Computed values

At the transition-state theory on rev-vdW-DF2//r2SCAN+rVV10 level, the reaction O-H* + Hf(NMe2)4 → O-Hf(NMe2)3* + HNMe2 (Hf(NMe2)4 = tetrakis(dimethylamido)hafnium) on methylated a-SiO2 slab modeling SiOCH, bearing 2.8 Si-CH3 groups and 1.4 OH groups per nm² (1.45 nm² cell, gas at 10 Pa) (remark: not checked against measurements; an upper limit; one patch of a glass that a learned potential made; the slab may have a lower form) shows a Arrhenius activation energy of desorption of the gaseous product (250 °C) of 0.59 eV and a log10 of the rate constant of desorption of the gaseous product in s⁻¹ (250 °C) of 12.1.
At the transition-state theory on optB88-vdW//r2SCAN+rVV10 level, the reaction [C2H3O2]* + Mo(cht)(CO)3 → [C2H3O2]Mo(cht)(CO)2* + CO (Mo(cht)(CO)3 = tricarbonyl(cycloheptatriene)molybdenum) at a full inhibitor layer of acetic acid (bound by AcOH + NH2* → C2H3O2* + NH3; 4.3 per nm²), less one molecule per cell, on amorphous Si3N4 film surface with NH2 and NH site densities of 4.3 and 4.3 nm⁻², respectively (1.16 nm² cell, gas at 10 Pa) (remark: not checked against measurements; its edge-sharing tetrahedra may be unusually reactive; one patch of a glass that a learned potential made; the separated products may be too high; the slab has a lower form; with estimated vibrations) shows a Arrhenius activation energy of desorption of the gaseous product (250 °C) of 0.72 eV and a log10 of the rate constant of desorption of the gaseous product in s⁻¹ (250 °C) of 6.7.